Computed values

Q: What does optB86b-vdW give for Co₂ZnAl₃ in P4/mmm (remark: doubtful: it includes the strain energy of another functional's geometry)?
A: The energy of formation is -0.4 eV per atom.

Task: estimate the revTPSS result for Sn₃PtS₈ in P2/m (remark: doubtful: it includes the strain energy of another functional's geometry).
Answer: energy of formation -0.5 eV per atom

Q: What does BLYP give for Sc₅CuS₈ in F4̄3m (remark: doubtful: it includes the strain energy of another functional's geometry)?
A: The energy of formation is -1.8 eV per atom.

Q: What does MACE-MPA-0 (machine-learned potential) give for Lu₆Zn₅Si in Cmmm?
A: The energy of formation is -0.4 eV per atom.

Q: What does DFT (r2SCAN) give for SnGe₅Se₁₂ in C2 (remark: doubtful: it includes the strain energy of another functional's geometry)?
A: The energy of formation is -0.3 eV per atom.

Q: What does DFT (r2SCAN) give for Hf₃Si₂ in P4/mbm?
A: The energy of formation is -0.8 eV per atom.

Task: estimate the r2SCAN+SOC result for Sr₃MgIn₂ in P4/mmm (remark: doubtful: it includes the strain energy of another functional's geometry).
Answer: energy of formation -0.4 eV per atom

Q: What does DFT-PBEsol give for BaCaMg₄Au₆ in I4/mmm?
A: The energy of formation is -0.6 eV per atom.